At the r²SCAN+rVV10 on rescaled r²SCAN geometries level, a He interstitial in iridium monosilicide [Pnma] (lowest-energy site, He coordinated by 4 Si and 5 Ir, relative to He gas) (remark: not checked against measurements) shows a solution energy (without zero-point energy) of 3.45 eV and a solution energy (with zero-point energy from r2SCAN) of 3.59 eV.
At the HSE06 on r²SCAN geometries level, an added Ru atom in a-La2Hf2O7 (in the 0 charge state, mean over the most stable site of each cell) (remark: not checked against measurements; a learned potential made the glass) shows a solution energy (against a free Ru atom) of -2.66 eV.
At the RPBE on r²SCAN geometries level, Cd incorporated on the Mo sublattice in dimolybdenum carbide [Pbcn] (remark: not checked against measurements) shows a solution energy (against bulk Cd and bulk Mo) of 2.90 eV.
According to RPBE on rescaled r²SCAN geometries, I trapped at a vacancy of Ir in IrO2 [P42/mnm] (I next to 6 O, including the vacancy's formation, I taken from HI with release of H2, removed Ir referred to the pure element) (remark: not checked against measurements) has a solution energy (without zero-point energy) of 3.83 eV and a solution energy (with zero-point energy from r2SCAN) of 3.86 eV.
According to r2SCAN, Re on Mo's site in MoP [P-6m2] (rich limits set by the pure elements or spontaneous vacancies, ignoring other compounds) (remark: not checked against measurements) has a solution energy (Mo-rich, Re from bulk Re) of 0.82 eV and a solution energy (P-rich, Re from bulk Re) of -0.60 eV.
According to rev-vdW-DF2 on r²SCAN+rVV10 geometries, one NO molecule in SiO2 (amorphous, low density) (guest in the most stable position of one cell, its centre 3.28 Å from the nearest atom of the empty glass, nearest guest–host pair N–O at 3.12 Å) (remark: not checked against measurements; the glass is a bond-switching model; the search can miss sites where the gas takes an electron or reacts) has a solution energy (from the free gas, negative if bound) of -0.25 eV.
At the RPBE on r²SCAN geometries level, Ni on Si's site in Pd2Si [P-62m] (the lowest of the inequivalent sites) (remark: not checked against measurements) shows a solution energy (against bulk Ni and bulk Si) of 1.88 eV.
At the r2SCAN level, Be incorporated on the N sublattice in AlTi2N [P6_3/mmc] (remark: not checked against measurements) shows a solution energy (against bulk Be and N2) of 5.79 eV.
At the r2SCAN level, Ru on Al's site in NbAl3 [I4/mmm] (the lowest of the inequivalent sites, rich limits set by the pure elements or spontaneous vacancies, ignoring other compounds) (remark: not checked against measurements) shows a solution energy (Nb-rich, Ru from bulk Ru) of 0.68 eV and a solution energy (Al-rich, Ru from bulk Ru) of 1.32 eV.
According to RPBE on rescaled r²SCAN geometries, P bound to the Mo vacancy in molybdenum disilicide [I4/mmm] (P with 7 Si and 1 Mo neighbors, incl. vacancy formation, μ_P from PH3 with H2 released, μ_Mo from pure Mo) (remark: not checked against measurements; vacancy energies converge slowly with the cell's size in this crystal) has a solution energy (without zero-point energy) of 5.38 eV and a solution energy (with zero-point energy from r2SCAN) of 5.21 eV.
According to PBEsol on r²SCAN geometries, Zr incorporated on the Si sublattice in trimolybdenum silicide [Pm-3n] (element-rich limits at μ_i = μ_i(pure element) or where a vacancy formation energy reaches zero, other compounds neglected) (remark: not checked against measurements) has a solution energy (Mo-rich, Zr from bulk Zr) of 1.30 eV and a solution energy (Si-rich, Zr from bulk Zr) of 2.78 eV.
According to optB86b-vdW on r²SCAN geometries, Pt incorporated on the Zr sublattice in zirconium monocarbide [Fm-3m] (element-rich limits at μ_i = μ_i(pure element) or where a vacancy formation energy reaches zero, other compounds neglected) (remark: not checked against measurements) has a solution energy (Zr-rich, Pt from bulk Pt) of 4.23 eV and a solution energy (C-rich, Pt from bulk Pt) of 3.04 eV.
At the r2SCAN level, Be on Ta's site in TaB2 [P6/mmm] (remark: not checked against measurements; the ideal crystal is unstable in this method) shows a solution energy (against bulk Be and bulk Ta) of 1.84 eV.
At the optB86b-vdW on r²SCAN geometries level, Be incorporated on the Si sublattice in tungsten disilicide [I4/mmm] (remark: not checked against measurements; may not be converged with the cell's size) shows a solution energy (against bulk Be and bulk Si) of 0.20 eV.
At the RPBE on r²SCAN geometries level, Pd incorporated on the vanadium sublattice in divanadium nitride [P-31m] (remark: not checked against measurements) shows a solution energy (against bulk Pd and bulk V) of 2.81 eV.
At the RPBE on r²SCAN geometries level, Pt incorporated on the Ru sublattice in Al3Ru2 [I4/mmm] (remark: not checked against measurements) shows a solution energy (against bulk Pt and bulk Ru) of -0.84 eV.
At the PBEsol on rescaled r²SCAN geometries level, a H interstitial in Ta4N5 [I4/m] (lowest-energy site, H referenced to gas-phase H2) (remark: not checked against measurements) shows a solution energy (without zero-point energy) of 1.08 eV and a solution energy (with zero-point energy from r2SCAN) of 1.26 eV.
According to r²SCAN+rVV10 on r²SCAN geometries, an extra Ag atom in amorphous AlN (charge 0, mean over cells' lowest sites) (remark: not checked against measurements; a learned potential made the glass; the glass settled further in some cells; charge or spin leaves the guest in some cells) has a solution energy (against bulk Ag) of 2.32 eV and a solution energy (against a free Ag atom) of -0.85 eV.
According to r2SCAN, an Ag interstitial in AlTa2C [P6_3/mmc] (remark: not checked against measurements) has a solution energy (against bulk Ag) of 2.31 eV.
According to r2SCAN, Be incorporated on the Al sublattice in Al3Ni2 [P-3m1] (energetically preferred site among the inequivalent ones) (remark: not checked against measurements) has a solution energy (against bulk Be and bulk Al) of 0.99 eV.
At the r2SCAN level, Ni incorporated on the Nb sublattice in niobium disilicide [P6_222] (remark: not checked against measurements) shows a solution energy (against bulk Ni and bulk Nb) of 2.66 eV.
At the PBEsol on rescaled r²SCAN geometries level, B bound to the Mo vacancy in molybdenum mononitride [Pnma] (3 N around B, vacancy creation plus B insertion, α-boron and elemental Mo reservoirs) (remark: not checked against measurements; the defect's cell may have distorted, which slightly raises its energy) shows a solution energy (without zero-point energy) of 1.95 eV.
According to r²SCAN on r²SCAN+rVV10 geometries, one H2O molecule in MgSiO3 in the amorphous state (guest in the most stable position of one cell, its centre 2.4 Å from the nearest atom of the empty glass, nearest guest–host pair H–O at 1.79 Å) (remark: not checked against measurements; a learned potential made the glass; for the intact gas, which may also react with the glass) has a solution energy (from the free gas, negative if bound) of -0.68 eV.
According to r²SCAN+rVV10, one CO molecule in TiSi2O6 in the amorphous state (guest in the most stable position of one cell, its centre 3.12 Å from the nearest atom of the empty glass, nearest guest–host pair C–Ti at 2.44 Å) (remark: not checked against measurements; a learned potential made the glass) has a solution energy (from the free gas, negative if bound) of -0.56 eV and a zero-point correction to the solution energy of 0.05 eV.
According to r²SCAN+rVV10 on r²SCAN geometries, an extra Mo atom in amorphous Hf2Si2O5N2 (charge +2, Fermi level at mid-gap, mean over cells' lowest sites) (remark: not checked against measurements; a learned potential made the glass) has a solution energy (against bulk Mo) of 1.91 eV and a solution energy (against a free Mo atom) of -4.08 eV.
At the DD-PBE0 on r²SCAN geometries level, an added Co atom in a-TeO2 (q = -1, E_F = E_g/2 above the VBM, average of the lowest-energy sites of all cells) (remark: not checked against measurements; a learned potential made the glass; charge or spin leaves the guest in some cells; an electronic state is unsure) shows a solution energy (against a free Co atom) of -3.03 eV.
According to rev-vdW-DF2 on r²SCAN+rVV10 geometries, one H2O molecule in borosilicate glass with an atomic ratio B:Si = 4:15 (modeled as Si30B8O72) (guest in the most stable position of one cell, its centre 2.06 Å from the nearest atom of the empty glass, nearest guest–host pair O–B at 1.70 Å) (remark: not checked against measurements; the glass is a bond-switching model) has a solution energy (from the free gas, negative if bound) of -0.52 eV.
According to RPBE on r²SCAN geometries, a Ge interstitial in niobium diboride [P6/mmm] (remark: not checked against measurements; it pushes an atom of B off its site) has a solution energy (against bulk Ge) of 9.19 eV.
At the r2SCAN level, Y incorporated on the Ti sublattice in TiRu [Pm-3m] (element-rich limits at μ_i = μ_i(pure element) or where a vacancy formation energy reaches zero, other compounds neglected) (remark: not checked against measurements) shows a solution energy (Ru-rich, Y from bulk Y) of 0.25 eV and a solution energy (Ti-rich, Y from bulk Y) of 1.95 eV.
At the PBEsol on rescaled r²SCAN geometries level, B bound to the Al vacancy in purple gold [Fm-3m] (B–vacancy complex with 7 Al and 1 Au neighbours plus one Au-on-Al antisite, vacancy formation included, μ_B = α-rhombohedral B, μ_Al = pure Al) (remark: not checked against measurements) shows a solution energy (without zero-point energy) of 2.35 eV.
At the PBEsol on r²SCAN geometries level, an added La atom in a-CaMgSi2O6 (q = +1, E_F = E_g/2 above the VBM, average of the lowest-energy sites of all cells) (remark: not checked against measurements; a learned potential made the glass) shows a solution energy (against bulk La) of -2.67 eV and a solution energy (against a free La atom) of -7.41 eV.
According to PBEsol on r²SCAN geometries, Cd incorporated on the Si sublattice in ruthenium monosilicide [Pm-3m] (element-rich limits at μ_i = μ_i(pure element) or where a vacancy formation energy reaches zero, other compounds neglected) (remark: not checked against measurements; may not be converged with the cell's size) has a solution energy (Ru-rich, Cd from bulk Cd) of 1.30 eV and a solution energy (Si-rich, Cd from bulk Cd) of 2.22 eV.